Simulation summary

Within PBEsol, a (110) slab of ZnCoRuTa [F-43m, #216] (t_film = 8.5 Å) is found to have a work function Φ of 4.72 eV.